When the O atom (of those within 4 Å) whose 1s level changes most at an O vacancy (charge +2) in amorphous form of InGaZnO4 is calculated with r2SCAN with a full core hole (remark: such values missed their lab check; a learned potential made the glass; some sites include a lasting rearrangement of the glass), the average K-edge X-ray absorption threshold of the 9 oxygen sites bound to 2 In, 1 Ga and 1 Zn, taken where the cross section reaches 0.25 Mb with 1 eV broadening and calibration against the measured peak of ZnO is 531.78 eV, the O K-edge XANES onset at 0.25 Mb (mean of the 6 sites with 3 In and 1 Ga nearest neighbours, broadened by 1 eV, energy scale aligned to the measured ZnO peak) is 531.72 eV, the O K-edge XANES onset at 0.25 Mb (mean of the 4 sites with 3 In and 1 Zn nearest neighbours, broadened by 1 eV, energy scale aligned to the measured ZnO peak) is 531.69 eV, the O K-edge XANES onset at 0.25 Mb (mean of the 6 sites with 1 In and 2 Ga nearest neighbours, broadened by 1 eV, energy scale aligned to the measured ZnO peak) is 532.25 eV, the average K-edge X-ray absorption threshold of the 6 oxygen sites bound to 1 In, 1 Ga and 1 Zn, taken where the cross section reaches 0.25 Mb with 1 eV broadening and calibration against the measured peak of ZnO is 531.63 eV and the average K-edge X-ray absorption threshold of the 9 oxygen sites bound to 1 In, 1 Ga and 2 Zn, taken where the cross section reaches 0.25 Mb with 1 eV broadening and calibration against the measured peak of ZnO is 532.19 eV.